First-principles data

Formula  Symmetry  System  Theory  Ballistic conductance per area (across the (111) plane) [×10¹⁵ S/m²]
Rb2LaNb2O7  Cmcm  r2SCAN structure, axes c < b < a  LAK  0.189